First-principles data

According to DFT-PBEsol, AuNiPdSn (P3m1) (+2.4% biaxial strain in the (11-20) plane) has an a-axis length of 4.020 Å, a lattice constant c of 5.256 Å, a mass density of 11.25 g/cm³, a mean nearest-neighbour (NN) spacing of 2.520 Å, a shortest Ni–neighbor distance in the first coordination shell of 2.492 Å and a first-shell Ni bond distance (max.) of 2.670 Å.
At the DFT-r2SCAN level, WNbCSi (R3m, No. 160) (ε_biax = +2.4% in the (0001) plane) shows an a-axis length of 3.205 Å, a lattice constant c of 18.71 Å, a mass density of 9.488 g/cm³, a mean nearest-neighbour (NN) spacing of 2.280 Å, a shortest Si–neighbor distance in the first coordination shell of 2.653 Å and a first-shell Si bond distance (max.) of 3.205 Å.
At the DFT-PBE level, alumina (Al2O3) (R3m, No. 160) (-1.5% axial strain in the [11-20] direction) shows an a-axis length of 3.043 Å, a lattice constant c of 17.53 Å, a mass density of 3.658 g/cm³, a mean nearest-neighbour (NN) spacing of 1.875 Å, a shortest O–neighbor distance in the first coordination shell of 1.746 Å and a first-shell O bond distance (max.) of 2.033 Å. As measured, unstrained Al2O3 (α (corundum), R-3c) has a density of 3.97 g/cm³ (298 K).
According to DFT-PBEsol, aluminum gallium phosphide (AlGa2P3) (I-4m2, No. 119) has an a-axis length of 3.854 Å, a lattice constant c of 16.33 Å, a mass density of 3.550 g/cm³, a mean nearest-neighbour (NN) spacing of 2.358 Å, a shortest Al–neighbor distance in the first coordination shell of 2.362 Å and a first-shell Al bond distance (max.) of 2.362 Å.
At the DFT-PBEsol level, ordered W0.75Mo0.25O3 (Pmm2, No. 25) (ε_biax = +0.75% in the (100) plane) shows an a-axis length of 5.287 Å, a cell length b of 10.72 Å, a lattice constant c of 3.966 Å, a mass density of 6.199 g/cm³, a mean nearest-neighbour (NN) spacing of 1.827 Å and a shortest O–neighbor distance in the first coordination shell of 1.718 Å.
According to PBE+U, GdPtSn3 intermetallic (Pm-3m, No. 221) has an a-axis length of 7.108 Å.
At the DFT-r2SCAN level, SrTiO3 (P63/mmc) (+2% uniaxial strain along [1-100]) shows an a-axis length of 5.650 Å, a lattice constant c of 13.68 Å, a mass density of 4.899 g/cm³, a mean nearest-neighbour (NN) spacing of 2.083 Å, a shortest Sr–neighbor distance in the first coordination shell of 2.644 Å and a first-shell Sr bond distance (max.) of 2.927 Å. In the lab, unstrained SrTiO3 (Pm-3m) shows a density of 5.1 g/cm³.
According to DFT-PBE, magnesium niobate (MgNb2O6) (P-421m, No. 113) has an a-axis length of 4.759 Å, a lattice constant c of 9.375 Å, a mass density of 4.788 g/cm³, a mean nearest-neighbour (NN) spacing of 1.935 Å, a shortest O–neighbor distance in the first coordination shell of 1.835 Å and a first-shell O bond distance (max.) of 2.235 Å. Measurements on MgNb2O6 (magnocolumbite, Pbcn) find a density of 4.99 g/cm³.